1. AlN (space group P6₃mc), ordered alloy formed by replacing 1 out of every 8 Al atoms with Mg, B4 parent lattice, cell formula Al₇MgN₈, cell symmetry P3m1, total charge 0, shear plane (101̄0), shear direction [1̄21̄0], all other stresses zero: DFT (PBEsol) (remark: not checked against measurements; earlier instabilities weren't tested) ideal shear strength (ISS) taken as the first peak in true stress 12.3 GPa, critical engineering shear strain at the stress peak 20 %, change in ideal shear strength relative to the pure host -27.0 %
2. Si (space group Fd-3m), ordered alloy with Ti on 1 of 16 Si sites, neutral Si15Ti cell of symmetry F-43m, in shear on (111) along [11-2], other stresses relaxed: HSE06 on r2SCAN geometries (remark: not checked against measurements; a rough estimate, from a coarse k-mesh; the structure may change to another form before the highest stress; the functionals may not fail in the same way; earlier instabilities weren't tested) τ_ideal (est. at r2SCAN γ_peak) 6.37 GPa